Computed values

Formula & System & Functional & Remark & ΔBE_initial(Cl 2p3/2) vs. Cl bonded to Hf in HfCl₄(g), with Φ of the adsorbate-free surface added [eV] \\
\hline
pristine Mo(110) & Cl atom (in Cl3Hf; bonded to Hf) of the adsorbed product of the step HfCl4 → HfCl3* + Cl*, adsorbate coverage of 0.89 per nm² & r2SCAN ΔSCF on r2SCAN+rVV10 geometries & not checked against measurements; the product may have lower forms & -0.65 \\